{"compound": "rhombohedral MnNiAs2O6", "space_group": "R3m", "method": "LDA", "maximum local spin moment [μB]": 2.733}
{"compound": "trigonal SnSSe", "space_group": "P-3m1", "system": "Bi-for-Se substitution, biaxially strained by -0.8% in the ordered crystal's own (0001) plane, 1 out of 8", "method": "r2SCAN+D3(BJ)-ATM", "theoretical HOMO-LUMO gap [eV]": 0.000}
{"compound": "A-type Gd2O3", "system": "(0001) surface plane, 5.8 Å thick", "method": "PBEsol", "total magnetic moment per atom [μ_B/atom]": 2.80}
{"compound": "monoclinic Sr2RuPbO6", "space_group": "C2/m", "method": "PBE", "ρ_calc [g/cm3]": 7.011, "⟨dNN⟩ [Å]": 2.176, "a-axis lattice constant [Å]": 10.63, "lattice constant b [Å]": 3.299, "length of lattice vector c [Å]": 7.829, "β (conventional cell) [degrees]": 90.16}
{"compound": "MgTiO3", "system": "neutral Mg on the Ti site in a sheet, 30-site supercell", "method": "r2SCAN+D3(BJ)-ATM", "total spin magnetic moment of the cell [μB]": 2, "maximum local spin moment [μB]": 0.302}
{"compound": "MnP-type PdSi", "system": "(001) surface plane, 9.1 Å thick", "method": "PBEsol", "⟨dNN⟩ [Å]": 2.415, "slab thickness d between the centres of the outermost atoms [Å]": 8.004, "shortest nearest-neighbor distance [Å]": 2.395}
{"compound": "monoclinic Ir2PdNiSi4", "space_group": "Pm", "method": "PBE", "V/N [Å3/atom]": 14.1}
{"compound": "cubic MgLuLi2", "space_group": "Fm-3m", "system": "(110) surface plane, 12.5 Å thick", "method": "PBE", "work function Φ [eV]": 3.34}
{"compound": "BiIn2SbTe6", "system": "neutral In vacancy (site 2 of 2) in a sheet, 20-atom cell, from the pure elements", "method": "PBE", "formation energy E_f [eV]": 1.43}
{"compound": "Si5Ge3", "space_group": "P1", "system": "neutral Ge vacancy (site 3 of 3), 32-atom cell, Ge-rich", "method": "vdW-DF-cx", "remark": "doubtful: it includes the strain energy of another functional's geometry", "formation energy E_f [eV]": 2.40}
{"compound": "monoclinic Hf3Nb2C5", "space_group": "C2/m", "system": "S-for-C substitution (site 3 of 3), substituted fraction x = 1/15", "method": "rev-vdW-DF2", "remark": "doubtful: it includes the strain energy of another functional's geometry", "substitution energy [eV]": -0.30}
{"compound": "tetragonal ordered Ba0.5Ca0.5WO4", "space_group": "I-4", "method": "r2SCAN", "B0 [GPa]": 71}
{"compound": "smithsonite (ZnCO3)", "space_group": "R-3c", "method": "PBEsol", "electron effective mass [m_e]": 0.67}
{"compound": "monoclinic ZrAl3", "space_group": "C2/m", "system": "Hf-for-Zr substitution, substituted fraction x = 1/8", "method": "PET-OMAD-S (machine-learned potential)", "substitution energy [eV]": 0.39}
{"compound": "monoclinic ordered In0.75Ga0.25N", "space_group": "Cm", "system": "(010) surface plane, 8.6 Å thick", "method": "PBEsol", "ionization energy [eV]": 5.45}
{"compound": "monoclinic Mg3Sb2", "space_group": "C2/m", "system": "neutral vacant Mg site (6-fold site), 30-atom supercell at -2% (10-10) epitaxial strain", "method": "PBEsol", "mean outward NN displacement Δr around the defect [Å]": 0.017, "maximum host-atom displacement [Å]": 0.123}
{"compound": "Ga2AlAs3", "space_group": "Cm", "system": "neutral As-on-Al antisite, 30-atom cell, from the pure elements", "method": "PBE", "remark": "doubtful: it includes the strain energy of another functional's geometry", "formation energy E_f [eV]": 2.20}
{"compound": "monoclinic Zr2Nb3SiCN3", "space_group": "Cm", "method": "PBEsol", "ρ_calc [g/cm3]": 7.035, "⟨dNN⟩ [Å]": 2.171, "a-axis lattice constant [Å]": 10.67, "lattice constant b [Å]": 3.149, "length of lattice vector c [Å]": 8.717, "β (conventional cell) [degrees]": 118.9}
{"compound": "trigonal SnGe5", "space_group": "P3m1", "method": "LAK", "DOS near EF (about ±0.4 eV) [states/eV per atom]": 0.040}
{"compound": "orthorhombic NiSi", "space_group": "Pmmn", "method": "LDA", "DOS near EF (about ±0.2 eV) [states/eV per atom]": 0.278, "Fermi-surface average of vF [10⁵ m/s]": 5.868}
{"compound": "Ga2CO", "space_group": "R3m", "system": "(11-20) surface, 8.2 Å film", "method": "WC", "electron affinity [eV]": 4.79}
{"compound": "Pb3CSe", "space_group": "P3m1", "system": "sheet, 1 layer", "method": "rev-vdW-DF2", "cleaving energy [J/m2]": 0.47}
{"compound": "zinc-blende ZnO", "system": "(110) surface plane, 8.2 Å thick", "observed": "ZnO (P63mc): ionisation energy = 8 eV (approximate)", "method": "PBE0@PBE", "ionization energy [eV]": 7.87}
{"compound": "monoclinic ordered BiSbSe0.5Te2.5", "space_group": "Pm", "system": "two-dimensional structure, 1-layer-thick film", "method": "HSE06@PBE", "theoretical band gap [eV]": 1.21}